{"compound": "monoclinic TiSbO₂", "space_group": "C2/c", "method": "r2SCAN+U+rVV10", "E_f [eV atom⁻¹]": -2.43}
{"compound": "orthorhombic FeMn₃Sc₂", "space_group": "Cmcm", "system": "(001)-oriented surface", "method": "r²SCAN", "electron work function [eV]": 3.06}
{"compound": "orthorhombic WTa₃TiB₅O₂₀", "space_group": "Imm2", "method": "HSE", "Young's modulus calculated with HSE06 [GPa]": 439, "HSE06 shear modulus G [GPa]": 175}
{"compound": "triclinic Cr₃Y₂S₁₂", "space_group": "P1̄", "method": "r²SCAN", "net magnetic moment μ [μB/atom]": 0.00}
{"compound": "spinel magnesium scandium selenide", "space_group": "Fd3̄m", "method": "an optimally tuned hybrid (PBE-based)", "tuned fraction of short-range exact exchange [%]": 36.9, "Wannier function spread (tuning orbital) [Å²]": 2.44}
{"compound": "tetragonal GaMn₃", "space_group": "I4/mmm", "method": "r²SCAN", "E_f [eV atom⁻¹]": -0.16}
{"compound": "Mg3Pt5F24", "space_group": "R-3", "method": "r²SCAN", "volume [Å³ per atom]": 12.5}
{"compound": "monoclinic Ni₂CoP", "space_group": "C2", "method": "r2SCAN+rVV10", "remark": "the magnetic order is undecided", "net magnetic moment μ [μB/atom]": 0.28}
{"compound": "tetragonal Pt₃Ru₂V₅", "space_group": "P4/mmm", "method": "r²SCAN", "density ρ [g/cm^3]": 12.30, "decomposition energy ΔEd (compound minus competing phases) [meV atom⁻¹]": 103, "cohesive energy of the solid [eV atom⁻¹]": 5.73, "DOS(EF) [per eV per atom]": 0.78}
{"compound": "orthorhombic MnLi₂GeO₄", "space_group": "Pmn2₁", "method": "r2SCAN+U", "bulk modulus B0 [GPa]": 88}
{"compound": "orthorhombic Ga₂TaGe₂", "space_group": "Pmma", "method": "r²SCAN", "E_f [eV atom⁻¹]": -0.09}
{"compound": "hexagonal Mn₃C₆N₈S₃", "space_group": "P6̄", "method": "r2SCAN+U+rVV10", "E_f [eV atom⁻¹]": -0.03}
{"compound": "FeO", "space_group": "C2/c", "experiment": "FeO (cubic wustite, Fm-3m): bulk modulus 155 GPa (single crystal, 298 K, adiabatic, nonstoichiometric Fe_xO, ultrasonic)", "method": "r2SCAN+U", "bulk modulus B0 [GPa]": 162}
{"compound": "delafossite CuGaO2", "space_group": "R-3m", "experiment": "density 6.034 g/cm³ (X-ray)", "method": "r2SCAN+rVV10", "density ρ [g/cm^3]": 6.36, "decomposition energy ΔEd (compound minus competing phases) [meV atom⁻¹]": -10, "cohesive energy of the solid [eV atom⁻¹]": 4.77}
{"compound": "tetragonal TiCuAgBaSe₄", "space_group": "I4̄", "method": "r²SCAN", "theoretical Eg^dir [eV]": 0.50}
{"compound": "orthorhombic GaO (gallium(II) oxide)", "space_group": "Pnnm", "method": "r²SCAN", "bulk modulus B0 [GPa]": 26}
{"compound": "Ca2MgO3", "space_group": "P-3m1", "method": "the RPA on formation and cohesion (on r2SCAN's orbitals)", "cohesive energy E_coh from ACFDT-RPA [eV atom⁻¹]": 5.07, "random-phase-approximation (RPA) formation energy [eV atom⁻¹]": -3.10}
{"compound": "hexagonal WIn₂N₂", "space_group": "P6̄", "method": "r²SCAN", "E_f [eV atom⁻¹]": -0.24}
{"compound": "cubic BeAl₂O₄ (beryllium aluminium oxide)", "space_group": "Fd3̄m", "experiment": "BeAl2O4 (chrysoberyl, Pnma): band gap 9.0 eV (single crystal)", "method": "HSE", "theoretical Eg^dir [eV]": 8.65}
{"compound": "tetragonal Fe₂LiN₂", "space_group": "P4̄m2", "method": "r²SCAN", "net magnetic moment μ [μB/atom]": 0.00}
{"compound": "MnIr3Sn2", "space_group": "C2/m", "method": "r²SCAN", "E_f [eV atom⁻¹]": -0.16}
{"compound": "monoclinic GaMn₂Li₂Te₅", "space_group": "C2", "method": "r²SCAN", "bulk modulus B0 [GPa]": 30}
{"compound": "hexagonal PbTi₉Si₂C₆", "space_group": "P6₃/mmc", "method": "r²SCAN", "shear strain γ at the maximum of the stress–strain curve [%]": 6, "ideal shear strength on the (001) plane along the a axis [GPa]": 6.8}
{"compound": "trigonal NiCo₅Fe₃Ge₃", "space_group": "P3m1", "method": "r²SCAN", "volume [Å³ per atom]": 11.7}